compound & space group & method & result \\
\hline
Cu₂OsZr₂Li & P3̄m1 & r2SCAN & theoretical density 8.74 g cm⁻³; ΔE vs. competing phases 128 meV/atom; energy of cohesion 4.98 eV atom⁻¹; Fermi-level density of states 0.63 per eV per atom \\
GaNi₅Ca₂ & P3̄m1 & r2SCAN+rVV10 & theoretical density 5.44 g cm⁻³; ΔE vs. competing phases 61 meV/atom; energy of cohesion 4.18 eV atom⁻¹; Fermi-level density of states 0.69 per eV per atom \\
OsY₆I₁₀ & P1̄ & r2SCAN+rVV10 & theoretical density 5.27 g cm⁻³; ΔE vs. competing phases 0 meV/atom; energy of cohesion 4.29 eV atom⁻¹ \\
BaCsF₃ & R3̄ & HSE06 & calculated bandgap energy 7.6 eV \\